First-principles data

At the LDA level, the neutral S vacancy (site 3 of 4) in trigonal HfSnS$_{4}$ in P3m1 (supercell of 24 atoms) (remark: doubtful: the moment doesn't fit the electron count, so bands are partly filled on this k-mesh) shows a calculated maximum bandgap in the neighbourhood of the Fermi energy of 0.907 eV and a calculated E$_{LUMO}$ − E$_{HOMO}$ of 0.000 eV.
According to HSEsol, hexagonal Zn$_{2}$Mn$_{3}$O$_{8}$ in P6$_{3}$mc has a calculated maximum bandgap in the neighbourhood of the Fermi energy of 2.650 eV, a calculated E$_{LUMO}$ − E$_{HOMO}$ of 2.650 eV and a maximum atom-resolved spin moment of 3.022 μ_B.